MgSnF6 (space group P312) | vdW-DF2 (remark: doubtful) | directionally averaged hole effective mass (harmonic mean) 3.739 m_0